Simulation summary

| formula | space group | case | theory | remark | result |
|---|---|---|---|---|---|
| ZnPbP8 | #11 | - | r²SCAN | - | r2SCAN-BTE phonon thermal conductivity at 300 K, maximised over all directions 6.33 W/m·K |
| MgZnO2 | R-3m | temperature: 300, grain: 20 | r²SCAN | - | r2SCAN-BTE phonon thermal conductivity at 300 K, maximised over all directions 12.34 W/m·K; average lattice thermal conductivity κL at 300 K without isotope scattering (Boltzmann transport equation, r2SCAN) 11.87 W/m·K; Γ_4ph/Γ_total of heat-carrying phonons at 300 K (r2SCAN, BTE) 10.3 %; mean free path above which phonons carry half of the heat at 300 K (Boltzmann transport, r²SCAN) 17.3 nm; κL along a at 300 K (BTE, r2SCAN) 12.34 W/m·K; κ_lat,b (300 K, BTE, r2SCAN) 12.34 W/m·K |
| TiPtSi | F-43m | temperature: 300 | r²SCAN+rVV10 | - | r2SCAN-BTE phonon thermal conductivity at 300 K, maximised over all directions 30.37 W/m·K; average lattice thermal conductivity κL at 300 K without isotope scattering (Boltzmann transport equation, r2SCAN) 31.79 W/m·K; r2SCAN+rVV10 four-phonon scattering fraction for heat-carrying modes at 300 K 3.0 %; mean free path above which phonons carry half of the heat at 300 K (Boltzmann transport, r²SCAN) 110.9 nm; κL along a at 300 K (BTE, r2SCAN) 30.37 W/m·K; κ_lat,b (300 K, BTE, r2SCAN) 30.37 W/m·K |
| KZnP | P63/mmc | temperature: 300 | r²SCAN+rVV10 | - | r2SCAN-BTE phonon thermal conductivity at 300 K, maximised over all directions 8.93 W/m·K; average lattice thermal conductivity κL at 300 K without isotope scattering (Boltzmann transport equation, r2SCAN) 7.32 W/m·K; Γ_4ph/Γ_total of heat-carrying phonons at 300 K (r2SCAN, BTE) 21.0 %; mean free path above which phonons carry half of the heat at 300 K (Boltzmann transport, r²SCAN) 22.1 nm; κL along a at 300 K (BTE, r2SCAN) 8.93 W/m·K; κ_lat,b (300 K, BTE, r2SCAN) 8.93 W/m·K |
| Cu2MgGeTe4 | #121 | - | r²SCAN+rVV10 | - | r2SCAN-BTE phonon thermal conductivity at 300 K, maximised over all directions 6.68 W/m·K |
| calcite-type AlBO3 | R-3c | temperature: 300 | r²SCAN | - | r2SCAN-BTE phonon thermal conductivity at 300 K, maximised over all directions 45.21 W/m·K; average lattice thermal conductivity κL at 300 K without isotope scattering (Boltzmann transport equation, r2SCAN) 44.95 W/m·K; Γ_4ph/Γ_total of heat-carrying phonons at 300 K (r2SCAN, BTE) 3.3 %; mean free path above which phonons carry half of the heat at 300 K (Boltzmann transport, r²SCAN) 36.6 nm; κL along a at 300 K (BTE, r2SCAN) 45.21 W/m·K; κ_lat,b (300 K, BTE, r2SCAN) 45.21 W/m·K |
| Ti2Nb3Co4CuGe5 | #160 | temperature: 300 | r²SCAN | - | r2SCAN-BTE phonon thermal conductivity at 300 K, maximised over all directions 19.88 W/m·K; average lattice thermal conductivity κL at 300 K without isotope scattering (Boltzmann transport equation, r2SCAN) 19.13 W/m·K; Γ_4ph/Γ_total of heat-carrying phonons at 300 K (r2SCAN, BTE) 3.3 %; mean free path above which phonons carry half of the heat at 300 K (Boltzmann transport, r²SCAN) 54.0 nm; κL along a at 300 K (BTE, r2SCAN) 19.88 W/m·K; κ_lat,b (300 K, BTE, r2SCAN) 19.88 W/m·K |
| Ba7Ru2O12 | #18 | temperature: 300 | r²SCAN | without scattering by spins | r2SCAN-BTE phonon thermal conductivity at 300 K, maximised over all directions 1.53 W/m·K; average lattice thermal conductivity κL at 300 K without isotope scattering (Boltzmann transport equation, r2SCAN) 1.32 W/m·K; κL along a at 300 K (BTE, r2SCAN) 1.53 W/m·K; κ_lat,b (300 K, BTE, r2SCAN) 1.26 W/m·K; lattice thermal conductivity along [001] at 300 K obtained by solving the BTE with r2SCAN force constants 1.17 W/m·K |